- adlayer of Cp on Al/Cu-terminated θ-CuAl2(101), A = 1.41 nm²: r2SCAN+rVV10//rev-vdW-DF2 (remark: not checked against measurements; the surface itself rearranges) integral formation energy per adsorbate at 5.0 nm⁻², CH<sub>4</sub>(g)/H<sub>2</sub>(g) references 6.49 eV
- layer of adsorbed OH on the Al/Cu-terminated (001) facet of η2-CuAl (lattice axes ordered b < c < a), A = 1.23 nm²: optB88-vdW//rev-vdW-DF2 (remark: not checked against measurements; the surface itself rearranges; at best metastable in rev-vdW-DF2; lies above a mixture of thinner and denser layers in rev-vdW-DF2; may be far too high, as forms that rebuild the surface were set aside) integral formation energy per adsorbate at 8.1 nm⁻², H<sub>2</sub>O(g)/H<sub>2</sub>(g) references -1.54 eV, integral formation energy per adsorbate at 12.2 nm⁻², H<sub>2</sub>O(g)/H<sub>2</sub>(g) references -1.34 eV
- an adlayer of atomic F on Al-terminated Ni2Al3(10-11), 1.21 nm² cell: RPBE//rev-vdW-DF2 (remark: not checked against measurements; the surface itself rearranges; at best metastable in rev-vdW-DF2; may be far too high, as forms that rebuild the surface were set aside) integral formation energy per adsorbate at 16.5 nm⁻², referred to gaseous F<sub>2</sub> -4.09 eV
- CH<sub>3</sub>O/Rh(100), A = 1.16 nm²: r2SCAN+rVV10//rev-vdW-DF2 (remark: the surface itself rearranges; at best metastable in rev-vdW-DF2; a forced packing, past saturation) adlayer energy of formation normalized per adsorbate, 12.0 adsorbates per nm², reference gases CH<sub>4</sub>, H<sub>2</sub>O and H<sub>2</sub> 1.65 eV
- CN adlayer on Al-terminated NiAl(100), A = 1.0 nm²: optB88-vdW//rev-vdW-DF2 (remark: not checked against measurements) adlayer energy of formation normalized per adsorbate, 1.0 adsorbates per nm², reference gases CH<sub>4</sub>, NH<sub>3</sub> and H<sub>2</sub> 1.31 eV, adlayer energy of formation normalized per adsorbate, 3.0 adsorbates per nm², reference gases CH<sub>4</sub>, NH<sub>3</sub> and H<sub>2</sub> 1.50 eV, adlayer energy of formation normalized per adsorbate, 4.0 adsorbates per nm², reference gases CH<sub>4</sub>, NH<sub>3</sub> and H<sub>2</sub> 1.58 eV, adlayer energy of formation normalized per adsorbate, 6.0 adsorbates per nm², reference gases CH<sub>4</sub>, NH<sub>3</sub> and H<sub>2</sub> 1.67 eV, adlayer energy of formation normalized per adsorbate, 7.0 adsorbates per nm², reference gases CH<sub>4</sub>, NH<sub>3</sub> and H<sub>2</sub> 1.75 eV, adlayer energy of formation normalized per adsorbate, 8.0 adsorbates per nm², reference gases CH<sub>4</sub>, NH<sub>3</sub> and H<sub>2</sub> 1.85 eV